Task: estimate the PBEsol ΔSCF on r2SCAN+rVV10 geometries result for a surface Zr atom (bonded to 6 O, and to F of the adsorbate; 0.8 Å below the adsorbate-free surface's top heavy atom; one of 2 alike) beside reacted hexafluorobutadiene (split into C4F4 (on O and Zr) and 2 × F (on Zr)) on clean monoclinic ZrO$_{2}$($\bar{1}$11) slab (coverage 0.75 per nm²) (remark: its lab check passed, but had no case like this; its calibration, in a metal, may not carry over; other products may be lower; less sure for a transition metal in a compound).
Answer: core-level Zr 3d5/2 binding energy (from the vacuum level of the adsorbate-free surface, calibrated to one measured line) 186.64 eV